Simulation summary

Calculations on the reactant complex of the gas-phase reaction Hf(CH3O)3Cp + Si(NH2)4 → Hf(NHSi(NH2)3)(CH3O)2Cp + CH3OH (singlet; second reactant: a molecular model of an amino group; surface modeled: silicon nitride) with r²SCAN-D4//ωB97X-D3(BJ) (remark: not checked against measurements) yield a H(298 K) − ΣH(free reactants, 298 K) of -49.7 kJ mol⁻¹.
With ωB97M-V//ωB97X-D3(BJ), we obtain for the reactant complex of the gas-phase reaction CoCp(CO) + cyclo[NHSiH2NHSiH2] → CoH(cyclo[NSiH2NHSiH2])Cp(CO) (triplet; second reactant: a molecular model of a silazane ring of two Si; surface modeled: silicon nitride) (remark: not checked against measurements; a structure keeps a stray imaginary mode) a H(298 K) − ΣH(free reactants, 298 K) of -47.3 kJ mol⁻¹.
With PBE0-D3(BJ)//ωB97X-D3(BJ), we obtain for the reactant complex of the gas-phase ligand exchange CrO2Cl2 + AlH3 → CrH(O)2Cl + AlH2Cl (singlet) (remark: not checked against measurements) a H(298 K) − ΣH(free reactants, 298 K) of -47.1 kJ mol⁻¹.
With PBE0-D3(BJ)//ωB97X-D3(BJ), we obtain for an intermediate of the gas-phase ligand exchange Pt(acac)2 + Si2H6 → PtH(acac) + CH3C(O)CHC(CH3)OSiH2SiH3 (singlet, whose only reacting bonds are the old Pt-O and the new Pt-H; acac: acetylacetonate) (remark: not checked against measurements) a H(298 K) − ΣH(free reactants, 298 K) of -50.2 kJ mol⁻¹.
With PW6B95-D3(BJ)//ωB97X-D3(BJ), we obtain for the reactant complex of the gas-phase reaction Ru(chd)(CO)2 + Si(OOH)(OSiH3)3 → RuH(OOSi(OSiH3)3)(chd)(CO)2 (singlet; second reactant: a molecular model of a hydroperoxide; surface modeled: silica; chd: 1,3-cyclohexadiene) (remark: not checked against measurements) a H(298 K) − ΣH(free reactants, 298 K) of -117.1 kJ mol⁻¹.
Calculations on the pre-abstraction complex for MoBr4 + H → MoBr3 + HBr (gas phase) (spin quartet) with ωB97M-V//ωB97X-D3(BJ) (remark: not checked against measurements) yield a H(298 K) − ΣH(free reactants, 298 K) of -31.4 kJ mol⁻¹.
Calculations on an intermediate of the gas-phase ligand exchange Ga(C2H5)3 + AlH3 → GaH(C2H5)2 + AlH2(C2H5) (singlet, with both the old and the new bonds) with PW6B95-D3(BJ)//ωB97X-D3(BJ) (remark: not checked against measurements) yield a H(298 K) − ΣH(free reactants, 298 K) of -109.7 kJ mol⁻¹.
Calculations on the product complex of the gas-phase ligand exchange AlF3 + Al(CH3)3 → Al(CH3)F2 + Al(CH3)2F (singlet) with ωB97M-V//ωB97X-D3(BJ) (remark: not checked against measurements) yield a H(298 K) − ΣH(free reactants, 298 K) of -228.8 kJ mol⁻¹.
With PBE0-D3(BJ)//ωB97X-D3(BJ), we obtain for the reactant complex of the gas-phase ligand exchange Si(CH3)3(N(CH3)2) + SiH2Cl2 → SiCl(CH3)2(N(CH3)2) + SiH2ClCH3 (spin singlet) (remark: not checked against measurements) a H(298 K) − ΣH(free reactants, 298 K) of -21.6 kJ mol⁻¹.
Calculations on the entrance-channel complex of the gas-phase IrF6 + BCl3 → IrClF5 + BCl2F exchange reaction (spin quartet) with ωB97M-V//ωB97X-D3(BJ) (remark: not checked against measurements; strong spin-orbit coupling is left out) yield a H(298 K) − ΣH(free reactants, 298 K) of 9.2 kJ mol⁻¹.
With ωB97M-V//ωB97X-D3(BJ), we obtain for the product complex of the gas-phase ligand exchange AlF3 + BCl3 → AlClF2 + BCl2F (singlet) (remark: not checked against measurements) a H(298 K) − ΣH(free reactants, 298 K) of -114.9 kJ mol⁻¹.
Calculations on the complex formed between MoOCl4 and C6H5OH in the gas phase before they react to yield MoO(OC6H5)Cl3 and HCl (singlet; second reactant: a molecular model of a phenolic hydroxyl; surface modeled: an oxidised carbon mask, or a resist) with PW6B95-D3(BJ)//ωB97X-D3(BJ) (remark: not checked against measurements) yield a H(298 K) − ΣH(free reactants, 298 K) of -49.6 kJ mol⁻¹.
With ωB97M-V//ωB97X-D3(BJ), we obtain for an intermediate complex in the ligand exchange AlH(CH3)2 + AlI3 → AlH(CH3)I + Al(CH3)I2 in the gas phase (spin singlet, original and newly formed bonds coexisting) (remark: not checked against measurements) a H(298 K) − ΣH(free reactants, 298 K) of -99.7 kJ mol⁻¹.
Calculations on an intermediate of the gas-phase ligand exchange Ni(CH2CHCH2)Cp + AlI3 → NiCpI + Al(CH2CHCH2)I2 (spin singlet, original and newly formed bonds coexisting) with PW6B95-D3(BJ)//ωB97X-D3(BJ) (remark: not checked against measurements) yield a H(298 K) − ΣH(free reactants, 298 K) of -90.6 kJ mol⁻¹.
Calculations on the product complex of the gas-phase ligand exchange InF3 + BH3 → InHF2 + BH2F (singlet) with ωB97M-V//ωB97X-D3(BJ) (remark: not checked against measurements) yield a H(298 K) − ΣH(free reactants, 298 K) of -238.5 kJ mol⁻¹.
With ωB97M-V//ωB97X-D3(BJ), we obtain for the pre-reaction complex of the gas-phase insertion TiF4 + SiCl2 → Ti(SiCl2F)F3 (spin singlet) (remark: not checked against measurements) a H(298 K) − ΣH(free reactants, 298 K) of -38.9 kJ mol⁻¹.
With r²SCAN-D4//ωB97X-D3(BJ), we obtain for an intermediate formed en route to MoH(BH2O)F4 in the gas-phase addition reaction between MoOF4 and BH3 (spin singlet, original and newly formed bonds coexisting) (remark: not checked against measurements) a H(298 K) − ΣH(free reactants, 298 K) of -41.4 kJ mol⁻¹.
With ωB97M-V//ωB97X-D3(BJ), we obtain for an intermediate of the gas-phase silylation Rh(C2H4)2(acac) + SiH4 → Rh(C2H4)2(SiH3) + Hacac (singlet, whose only reacting bonds are the old Rh-O and the new Rh-Si; Hacac: acetylacetone (enol), acac: acetylacetonate) (remark: not checked against measurements) a H(298 K) − ΣH(free reactants, 298 K) of 0.4 kJ mol⁻¹.
With PBE0-D3(BJ)//ωB97X-D3(BJ), we obtain for a reaction intermediate of Rh(CH2CHCH2)(CO)2(g) + Si2H6(g) → Rh(SiH3)(CO)2(g) + SiH3CH2CHCH2(g) (multiplicity 1, with Rh–C (breaking) and Rh–Si (forming) as its only reacting bonds) (remark: not checked against measurements) a H(298 K) − ΣH(free reactants, 298 K) of -60.3 kJ mol⁻¹.
Calculations on the pre-abstraction complex for CoCl2 + H → CoCl + HCl (gas phase) (triplet electronic state) with PW6B95-D3(BJ)//ωB97X-D3(BJ) (remark: not checked against measurements) yield a H(298 K) − ΣH(free reactants, 298 K) of -116.1 kJ mol⁻¹.
With ωB97M-V//ωB97X-D3(BJ), we obtain for the product complex for the gas-phase ligand-exchange reaction IrCl(CO)3 + BH3 → IrH(CO)3 + BH2Cl (spin singlet) (remark: not checked against measurements) a H(298 K) − ΣH(free reactants, 298 K) of -95.3 kJ mol⁻¹.
Calculations on the reactant complex of the gas-phase reaction Hf(N(CH3)2)4 + Si(NH2)4 → Hf(NHSi(NH2)3)(N(CH3)2)3 + HN(CH3)2 (singlet; second reactant: a molecular model of an amino group; surface modeled: silicon nitride) with PBE0-D3(BJ)//ωB97X-D3(BJ) (remark: not checked against measurements) yield a H(298 K) − ΣH(free reactants, 298 K) of -69.3 kJ mol⁻¹.
With ωB97M-V//ωB97X-D3(BJ) (ωB97X-V for some structures), we obtain for the product complex for the gas-phase ligand-exchange reaction WOF4 + AlCl3 → WOClF3 + AlCl2F (spin singlet) (remark: not checked against measurements) a H(298 K) − ΣH(free reactants, 298 K) of -126.3 kJ mol⁻¹.
Calculations on the reactant complex of the gas-phase abstraction Ru(C6H6)(chd) + H → Ru(cyclo[CH2CHCHCHCHCH])(C6H6) + H2 (doublet; chd: 1,3-cyclohexadiene) with PW6B95-D3(BJ)//ωB97X-D3(BJ) (remark: not checked against measurements) yield a H(298 K) − ΣH(free reactants, 298 K) of -65.1 kJ mol⁻¹.